Simulation summary

1. CaMg5Rh6 (Immm): r²SCAN permittivity at 633 nm (ε1) -6.1, permittivity at 633 nm (ε2) 12
2. Nb8Mo (I4/mmm): r²SCAN shear modulus 16.1 GPa, Young's modulus 47.0 GPa, Poisson ratio 0.46, density 8.73 g/cm³, hydrostatic bulk modulus 182 GPa, universal anisotropy index 20
3. CaNi4SbAs2 (P4/mmm): r²SCAN colour CIELAB (L*) 73, colour CIELAB (a*) 2, colour CIELAB (b*) 4, colour CIELAB (C*) 5
4. cesium metatitanate (Cmcm): r²SCAN distance to the next valence band 0.03 eV
5. Sr2RhZn (R3m): r²SCAN+rVV10 elastic constant (C11) 68.2 GPa, elastic constant (C12) 35.5 GPa, elastic constant (C13) 10.8 GPa, elastic constant (C33) 31.3 GPa, elastic constant (C44) 5.3 GPa, elastic constant (C14) 1.9 GPa
6. GaCrF4 (C2/c): r²SCAN+U electron mass (along c) 1.3 m_e, electron mass (along b) 1.4 m_e
7. NaIn2WF8 (C2/m): r²SCAN+U mean Bader basin volume (Na) 9.7 Å³, mean Bader basin volume (In) 21.9 Å³, mean Bader basin volume (W) 11.4 Å³, mean Bader basin volume (F) 15.5 Å³
8. NiInTe2 (I-42d): r²SCAN+rVV10 states at Fermi level with spin-orbit coupling 0.55 per eV per atom